{"formula": "monoclinic CdCu₂GeSe₂Te₂", "sg": "C2", "xc": "DFT (PBEsol)", "cell volume per atom [Å^3/atom]": 25}
{"formula": "monoclinic AsB₂In₂P₃", "sg": "Pm", "xc": "B3PW91", "cell volume per atom [Å^3/atom]": 18}